Calculated properties

Q: What does r²SCAN give for a (0001) film of Sc6Sn2O (about 10 Å thick (on the ordered crystal's own axes), with Al for the outermost Sc)?
A: The E_vac − E_F is 4.01 eV.

Task: estimate the BEEF-vdW result for the (11-20) surface of Ta2CN (space group P-6m2) (8.9 Å film).
Answer: E_vac − E_F 4.64 eV

Q: What does r²SCAN give for orthorhombic BaRuY3 (001) (space group Pmma, no. 51) (13.3 Å film)?
A: The E_vac − E_F is 2.75 eV.

Q: What does PBEsol give for the (111) surface of Pu3Ga (space group Pm-3m) (7.7 Å film) (remark: not the ground state)?
A: The E_vac − E_F is 3.31 eV.

Q: What does BLYP give for monoclinic Ga2Ni5Pt2 (100) (space group C2/m, no. 12) (10.5 Å film)?
A: The E_vac − E_F is 4.27 eV.

Task: estimate the rMS-RPBEl result for triclinic Cu4Pt7 (010) (space group P-1, no. 2) (4.6 Å film).
Answer: E_vac − E_F 5.21 eV

Task: estimate the r²SCAN+rVV10+SOC result for the (110) surface of Sc3Au2Cu (space group P4/mmm) (7.0 Å film).
Answer: E_vac − E_F 3.68 eV

Q: What does vdW-DF3-opt1 give for tetragonal Mo5W2 (101) (space group I4/mmm, no. 139) (9.3 Å film)?
A: The E_vac − E_F is 4.16 eV.

Task: estimate the r²SCAN result for rhombohedral AlCCr2 (11-20) (space group R-3m, no. 166) (8.4 Å film).
Answer: E_vac − E_F 3.96 eV

Q: What does optB88-vdW give for the (001) surface of Pd3Cu2 (space group P4/mmm) (9.0 Å film) (remark: doubtful)?
A: The E_vac − E_F is 5.31 eV.

Q: What does r²SCAN+SOC give for rhombohedral Mo4Ta3 (10-11) (space group R-3m, no. 166) (11.4 Å film)?
A: The E_vac − E_F is 3.87 eV.

Task: estimate the HISS result for a thin (10-10)-oriented layer of PSe2Y3 (about 14 Å thick ({211} on the underlying cubic axes), with La for the outermost Y).
Answer: E_vac − E_F 2.74 eV

Task: estimate the BEEF-vdW result for the (11-20) surface of AgCu3 (space group R-3m) (4.0 Å film).
Answer: E_vac − E_F 4.46 eV

Task: estimate the r²SCAN result for the (010) surface of La3GaSi (space group P21/m) (9.7 Å film).
Answer: E_vac − E_F 3.17 eV

Q: What does HSE06 give for rhombohedral Ga2InRhSc4 (11-20) (space group R-3m, no. 166) (4.7 Å film)?
A: The E_vac − E_F is 3.44 eV.

Task: estimate the r²SCAN+rVV10 result for cobalt-site palladium in a sheet of CoO2 (1 in 12).
Answer: E_vac − E_F 8.04 eV

Q: What does r²SCAN give for the (001) surface of Co5Ni2 (space group C2/m) (5.4 Å film)?
A: The E_vac − E_F is 4.29 eV.

Q: What does r²SCAN give for orthorhombic HfZn4Zr (100) (space group Immm, no. 71) (8.5 Å film)?
A: The E_vac − E_F is 4.50 eV.

Q: What does PBEsol give for hexagonal FePt2 (10-10) (space group P6_3/mmc, no. 194) (14.9 Å film)?
A: The E_vac − E_F is 4.69 eV.

Task: estimate the HSE06 result for hexagonal CaGe2LaNi4 (11-20) (space group P-6m2, no. 187) (8.1 Å film).
Answer: E_vac − E_F 3.64 eV

Q: What does HSE06 give for hexagonal AlCuZr (10-10) (space group P-62m, no. 189) (11.3 Å film)?
A: The E_vac − E_F is 3.47 eV.

Task: estimate the HSE06 result for hexagonal Bi (10-10) (space group P6_3/mmc, no. 194) (9.3 Å film).
Answer: E_vac − E_F 4.00 eV
Experimentally, Bi (R-3m) has a work function of 4.22 eV (relatively uncertain value, photoemission).

Task: estimate the PBEsol result for the (11-20) surface of CoCuSn4 (space group R-3m) (6.6 Å film).
Answer: E_vac − E_F 4.44 eV

Task: estimate the r²SCAN result for tetragonal B2BaIrRh (100) (space group I-4m2, no. 119) (3.9 Å film).
Answer: E_vac − E_F 4.34 eV